rev-vdW-DF2 predicts that CH<sub>2</sub>CH adsorbed on Ir(111) with an C precoverage of 3.9 nm⁻² (1.03 nm² cell) (remark: the search may have missed a lower arrangement of the layer) has a shortest bond from adsorbate C to surface Ir of 2.09 Å, a C-H bond length within the adsorbate of 1.10 Å and a C-C bond length within the adsorbate of 1.48 Å.